K$_{2}$Nb$_{3}$O$_{11}$Ta (P1)
functional: r2SCAN
formation energy: -2.85 eV/atom

Al$_{2}$Fe$_{4}$O$_{9}$ (P$\bar{3}$c1)
functional: HSE06
formation energy: -2.19 eV/atom